Calculated properties

* bare Cu(111), Mo atom (in Cl2MoO; bonded to O and 2 Cl, and to 4 Cu of the surface) of the adsorbed product of the step MoO2Cl2 → MoOCl2* + O*, coverage 1.14 per nm²: RPBE ΔSCF on r2SCAN+rVV10 geometries (remark: its lab check passed, but had no case like this; not fully relaxed in its magnetic state; its calibration, in a metal, may not carry over; the product may have lower forms; less sure for a transition metal in a compound) Mo 3d5/2 core-level binding energy relative to E<sub>F</sub> (calibrated against one experimental peak) 228.83 eV
* monoclinic HfO2(010) between Mo(110) electrodes with 5.6 more O per nm², Mo atom (bonded to 1 N at 1.90 Å and 10 Mo at 2.59 to 3.36 Å; bonded to the added N; in the electrode's outer plane) at N on O's site (1.7 Å into the monoclinic HfO2(010) from the electrode's outer plane) in a stack: PBEsol ΔSCF on r2SCAN geometries (remark: atoms' shifts narrowly missed their lab check; one small model of the interface) Fermi-level-referenced Mo 3d5/2 binding energy (calibrated with one measured line) 228.15 eV, ΔE<sub>B</sub>(Mo 3d) relative to the electrode-interior average without the defect -0.04 eV, initial-state contribution to the Mo 3d core-level shift relative to the mean line position inside the electrode without the defect -0.01 eV, final-state contribution to the Mo 3d core-level shift relative to the mean line inside the electrode without the defect -0.03 eV
* amorphous Al2O3 between Mo(110) electrodes with 6.2 more O per nm², Mo atom (bonded to 1 O at 2.47 Å, 1 Cl at 2.48 Å and 9 Mo at 2.53 to 3.23 Å; bonded to the added Cl; in the electrode's outer plane) at interstitial Cl (2.2 Å into the amorphous Al2O3 from the electrode's outer plane) in a stack: LAK ΔSCF on r2SCAN geometries (remark: atoms' shifts narrowly missed their lab check; one small model of the interface; the stack has a lower, rebuilt form; includes a wider rearrangement of the stack) Fermi-level-referenced Mo 3d5/2 binding energy (calibrated with one measured line) 227.92 eV, ΔE<sub>B</sub>(Mo 3d) relative to the electrode-interior average without the defect -0.20 eV
* bare Mo(110), surface Mo atom (bonded to 10 Mo, and to C, O and S of the adsorbate; 0.1 Å above the adsorbate-free surface's top heavy atom) beside intact adsorbed COS, coverage 0.89 per nm²: RPBE ΔSCF on r2SCAN+rVV10 geometries (remark: its lab check passed, but had no case like this; partly dissociated, with a bond stretched by over 18%; at best metastable, as a reacted form is lower) Mo 3d5/2 core-level binding energy relative to E<sub>F</sub> (calibrated against one experimental peak) 227.86 eV, Mo 3d5/2 core-level shift with respect to the substrate line -0.04 eV
* aminated monoclinic HfO<sub>2</sub>(001) (bridging NH<sub>2</sub>: 3.8 nm⁻², bridging OH: 3.8 nm⁻²), Mo atom (in F5Mo; bonded to 5 F, and to O of the surface) of reacted MoF6 (split into F5Mo (on O) and F (on Hf)), coverage = 0.95/nm2: PBEsol ΔSCF on r2SCAN+rVV10 geometries (remark: its lab check passed, but had no case like this; the surface is metastable, as it has a lower form; its calibration, in a metal, may not carry over; other products may be lower; less sure, as electrons probably drifted into a level that the hole pulls down; functionals disagree widely; less sure for a transition metal in a compound) Mo 3d5/2 core-level binding energy (CLBE, from the surface's pre-adsorption vacuum level, aligned to one measured peak) 237.85 eV
* Cu<sub>2</sub>O(111) (clean surface), Mo atom (bonded to 6 C, and to 2 Cu of the surface) of intact adsorbed Mo(CO)6, coverage = 0.81/nm2: PBEsol ΔSCF on r2SCAN+rVV10 geometries (remark: its lab check passed, but had no case like this; another termination may be more stable; the surface is metastable, as it has a lower form; partly dissociated, with a bond stretched by over 18%; includes a rearrangement of the slab; its calibration, in a metal, may not carry over; a bond of the surface opens; less sure, as electrons probably drifted into a level that the hole pulls down; less sure for a transition metal in a compound) Mo 3d5/2 core-level binding energy (CLBE, from the surface's pre-adsorption vacuum level, aligned to one measured peak) 233.74 eV
* bare W(110), Mo atom (bonded to 8 C, and to 4 W of the surface) of intact adsorbed Mo(C6H6)2, coverage 0.88 per nm²: PBEsol ΔSCF on r2SCAN+rVV10 geometries (remark: its lab check passed, but had no case like this; partly dissociated, with a bond stretched by over 18%; its calibration, in a metal, may not carry over; less sure for a transition metal in a compound) Mo 3d5/2 core-level binding energy relative to E<sub>F</sub> (calibrated against one experimental peak) 227.80 eV
* OH-terminated anatase TiO<sub>2</sub>(001) (4.7 terminal OH nm⁻²), Mo atom (bonded to 2 O and 2 Cl, and to O of the surface) of intact adsorbed MoO2Cl2, coverage = 0.78/nm2: r2SCAN ΔSCF on r2SCAN+rVV10 geometries (remark: its lab check passed, but had no case like this; the real surface's full reconstruction is left out; its calibration, in a metal, may not carry over; less sure, as electrons probably drifted into a level that the hole pulls down; functionals disagree widely; less sure for a transition metal in a compound) Mo 3d5/2 core-level binding energy (CLBE, from the surface's pre-adsorption vacuum level, aligned to one measured peak) 238.50 eV